Simulation summary

Cu2InTe2 [I4/mmm] by r²SCAN+rVV10 -> formation energy -0.12 eV/atom
ordered Mg0.2Cd0.2Zn0.6O [P21/c] by HSE06 -> formation energy -1.64 eV/atom